crystal, case, functional, remark, result
"cubic rocksalt (B1) Al₀.₆₇Sc₀.₃₃N with calcium and titanium substituting 2.08% and 2.08% of the cations, respectively", "zero stress, one Al₃₀Sc₁₆TiCaN₄₈ special quasirandom structure (SQS)", r2SCAN+rVV10, not checked against measurements, a 4.235 Å
gaseous Mg(EtCp)(OH), name: (ethylcyclopentadienyl)(hydroxo)magnesium, binary-encounter-Bethe (BEB) theory on G0W0 levels//ωB97X-D3(BJ), not checked against measurements, Maxwell-averaged electron ionisation rate coefficient ⟨σv⟩ at Te = 2 eV 8e-16 m³/s; Maxwell-averaged electron ionisation rate coefficient ⟨σv⟩ at Te = 3 eV 5.6e-15 m³/s; Maxwell-averaged electron ionisation rate coefficient ⟨σv⟩ at Te = 5 eV 3.3e-14 m³/s; Maxwell-averaged electron ionisation rate coefficient ⟨σv⟩ at Te = 10 eV 1.6e-13 m³/s
OH-terminated amorphous SiO₂ (4.1 OH nm⁻²), "reaction O-H* + O-Ge(OH)3* → (O)2Ge(OH)2* + H2O (condensation; following O-H* + GeCl4 → O-GeCl3* + HCl and then O-GeCl3* + H2O → O-GeCl2(OH)* + HCl and then O-GeCl2(OH)* + H2O → O-GeCl(OH)2* + HCl and then O-GeCl(OH)2* + H2O → O-Ge(OH)3* + HCl; the grafted Ge is bonded to one O of the surface), A_cell = 1.45 nm²", r2SCAN+rVV10, one patch of a glass that a learned potential made, final length of the Ge-O bond formed in the reaction 1.74 Å
an O vacancy with added Cl near the interface of orthorhombic Hf0.5Zr0.5O2(100) on amorphous Al2O3, 0.0 Å into the amorphous Al2O3 from interface 1, DFT-HSE06, one site in one model; a lower structure may be missing; not checked against measurements, "dissociation energy for release of a free Cl atom, defect charge q = +2 in both initial and final states 0.06 eV; binding energy (positive if bound) relative to a free Cl atom (Fermi level at the VBM of orthorhombic Hf0.5Zr0.5O2) 0.65 eV; binding energy (positive if bound) relative to a free Cl atom (Fermi level at mid-gap of orthorhombic Hf0.5Zr0.5O2) 1.43 eV"
theta-alumina, "hafnium substituting for aluminum next to an aluminum vacancy, charge +1, spin 3/2, on the Al site with 4 O at a mean 1.77 Å and the Al site with 4 O at a mean 1.77 Å, about Cs symmetry, nucleus: Al with 4 O at 1.74 to 1.80 Å, 1.8 Å from the atom with the most spin, mean of 2 alike", PBEsol on HSE06 geometries, the ground state is unsure; the isotropic part lacks core polarization, isotropic component of the aluminum-27 hyperfine interaction -7.83 MHz; ²⁷Al anisotropic hyperfine constant b (A∥ = a + 2b) 0.37 MHz
layered hexagonal polymorph of Al₀.₇₅Sc₀.₂₅N (kept unbuckled) containing 2.08% calcium in its cation sublattice and 2.08% oxygen in its anion sublattice, "zero stress, one Al₃₅Sc₁₂CaN₄₇O special quasirandom structure (SQS)", HSE06 on r2SCAN+rVV10 geometries, not checked against measurements, relative energy with respect to the wurtzite phase 119.4 meV per formula unit
HCl-induced splitting of the Si–N bond in a water-solvated silicon nitride cluster (Si(NH₂)₃-N(SiH₃)₂), "direct reaction with 1 M pre-associated etchant without forming an adduct, 3 extra explicit solvent waters", ωB97M-V/SMD//B3LYP-D4, this method missed its lab check; another of the molecules may react from a side branch more easily; ωB97M-V's Si-N barriers are far below those from measured etch rates, "ΔG‡ at 25 °C (maximum rise in G from the reactants or any prior minimum) 82.4 kJ/mol; log10 k (Eyring, per bond, k in s⁻¹, 25 °C, 1 M preassociated etchant) -1.6"
H-terminated Si(100)-(2×1) (one H per dimer atom), "one impact of a neutral 15 eV Ar atom, θi = 0°, b = 1.92 Å from Si at −1.2 Å and 0.14 Å from Si at −2.5 Å relative to the top, T_slab = 0 K, depth positive below the host's top atom and negative above", r2SCAN molecular dynamics, "one trajectory, not a mean", potential energy change ΔV at 1.3 fs along the trajectory -0.01 eV; potential energy change ΔV at 8.9 fs along the trajectory 0.03 eV; potential energy change ΔV at 16.6 fs along the trajectory 0.19 eV; potential energy change ΔV at 24.3 fs along the trajectory 0.81 eV; potential energy change ΔV at 32.4 fs along the trajectory 2.89 eV; potential energy change ΔV at 41.7 fs along the trajectory 7.31 eV